DFT results

r2SCAN+U predicts that MgZnNi4O8 [C2/m] has an electron mass (at 3° from the normal to the bc plane) of 0.74 m_e, an electron mass (along b) of 0.98 m_e and an electron mass (at 3° from c) of 1.0 m_e. r2SCAN+U+rVV10 predicts that CaCr2F12 [P-1] has an electron mass (at 16° from [101]) of 8.0 m_e, an electron mass (at 21° from [1−10]) of 11 m_e and an electron mass (at 19° from [11−1]) of 25 m_e. r2SCAN meta-GGA gives NaO5S3U3 [P-62m] an electron mass (in the ab plane) of 1.0 m_e. r2SCAN meta-GGA predicts that O4Rb2Se [Pnma] has an electron mass (along a) of 0.54 m_e, an electron mass (along b) of 0.55 m_e and an electron mass (along c) of 0.56 m_e. r2SCAN+rVV10 predicts that LaNp2Se6Tl3 [C2/m] has an electron mass (along a) of 0.42 m_e, an electron mass (along b) of 0.52 m_e and an electron mass (normal to the ab plane) of 2.6 m_e. r2SCAN+rVV10 gives Br6KSn2Tl [R3] an electron mass (in the ab plane) of 1.1 m_e and an electron mass (along c) of 1.9 m_e. r2SCAN+rVV10 gives Br2Cl2Na2Sr [C2/m] an electron mass (along b) of 0.38 m_e, an electron mass (normal to the bc plane) of 0.39 m_e and an electron mass (along c) of 0.40 m_e. r2SCAN meta-GGA predicts that H3Li2O3Rb [P2_1/m] has an electron mass (at 5° from [101]) of 0.50 m_e, an electron mass (at 2° from [10−1]) of 0.53 m_e and an electron mass (along b) of 0.55 m_e.